Calculated properties

DFT (PBE) gives H2YGaO4 in Pm (-1% biaxial strain in the (001) plane) a mean atomic volume of 9.9 Å³/atom. DFT (PBE) gives Ca2AuAs in Fm-3m (-1.5% biaxial strain in the (110) plane) a mean atomic volume of 23.7 Å³/atom. PET-OMat-S (machine-learned potential) gives GeSi2N4 in Pm a mean atomic volume of 11.3 Å³/atom. EAM (force field) gives AlCuNiTi in P4mm (remark: doubtful: it relaxed to a cell whose proportions differ from the given one's by over 8%) a lowest optical phonon frequency at Γ (imaginary shown as negative) of 121.8 cm⁻¹. MACE-MPA-0 (machine-learned potential) gives YLi2 in Fd-3m (fixed Li2Ca cell) a bulk modulus B of 12 GPa. PET-OMat-S (machine-learned potential) gives a sheet of CaH2O2 (-1.5% biaxial strain in its plane) an energy relative to the unstrained structure of 2.053 meV/atom and a mean in-plane stress (σxx + σyy)/2 (negative in compression) of -0.981 N/m. DFT (PBEsol) gives ZnMg3O4 in R-3m ((10-10) biaxial strain, ε = -2.25%) a mean atomic volume of 9.1 Å³/atom. DFT (PBE) predicts that TaTi in Cmmm ((001) biaxial strain, ε = +2%) has a calculated band gap of 0.00 eV. DFT (PBE) gives Mo2HfN3 in P6_3/mmc a mass per unit volume of 10.71 g cm⁻³, an average distance from each atom to its closest neighbor of 2.207 Å, a lattice constant a of 2.921 Å and a unit-cell edge length c of 17.31 Å. DFT (PBEsol) predicts that InP ((001) biaxial strain, ε = -3%) has a lowest optical phonon frequency at Γ (imaginary shown as negative) of 305.2 cm⁻¹. DFT (PBE) predicts that Pd4GeSi3 in Pm has an enthalpy of formation of -0.51 eV per atom. PET-OMat-S (machine-learned potential) predicts that TiSiO4 in I-4 ((110) biaxial strain, ε = +1%) has an energy relative to the unstrained structure of 1.115 meV/atom and a mean in-plane stress (negative in compression) of 0.854 GPa. PET-OMAD-S (machine-learned potential) gives B2Te5 in I4/m a mean atomic volume of 25.4 Å³/atom. DFT (PBE) gives Zn2CuO3 in P3m1 (P3m1 ordering, 17% unlike pairs) (remark: doubtful) a max. atomic spin moment ms of 0.446 Bohr magnetons. DFT (PBE) predicts that AgMo in Cmmm ((100) biaxial strain, ε = -1%) has a mean atomic volume of 16.4 Å³/atom. r2SCAN meta-GGA gives BiIn2Ni6Sb in Pmm2 ((100) biaxial strain, ε = -1%) a maximum distance from Sb to its first-shell neighbors of 2.738 Å and an out-of-plane strain ε⊥ for the (100) orientation of 0.961 %. DFT-LDA predicts that NbTaLi2O6 in R3 (pressurized to 3 GPa) has a calculated band gap of 3.47 eV. DFT (PBEsol) predicts that Zr3La4O12 in R-3 ((0001) biaxial strain, ε = +0.5%) has a me* of 1.75 m0. DFT (PBEsol) gives SnGe in C2/m ((001) biaxial strain, ε = +0.75%) a D(EF) of 0.497 states/eV per atom, an energy relative to the unstrained structure of 0.887 meV/atom and a mean in-plane stress (negative in compression) of 0.853 GPa. PET-OMat-S (machine-learned potential) predicts that Al3Rh in P-6m2 has a bulk modulus B of 103 GPa. PW91 predicts that an isolated sheet of SnZnBr6 has an E_vac − E_VBM of 7.22 eV. DFT (PBE) gives Fe4N in Pm-3m (remark: doubtful: it includes the strain energy of another functional's geometry) an enthalpy of formation of -0.07 eV per atom. Experiment gives it a formation enthalpy of -2.5 kcal/mol, or -0.0217 eV/atom (298 K). r2SCAN meta-GGA predicts that Ga5AlN6 in P3m1 (-1.5% biaxial strain in the (0001) plane) has a me* of 0.22 m0. DFT (PBEsol) predicts that ZnMgTe2 in R3m has an isotropic shear modulus μ (Hill approximation) of 16.13 GPa, an E_VRH of 42.91 GPa, a C11 of 67.02 GPa, a C12 of 30.04 GPa and a C13 of 27.39 GPa.